Ag2Sc2Se3Sr2Te3 (space group Amm2) by PET-OMat-S+D3(BJ) (machine-learned potential) => volume 26 Å³ per atom
Cd4ZnTe5 (space group I-4), (100) surface, 15.2 Å film by hybrid DFT (HSE06) => calculated band gap 1.6 eV [experiment: Cd0.8Zn0.2Te (alloy, F-43m): optical gap 1.57 eV (300 K, transmission cut-on energy, optical transmission)]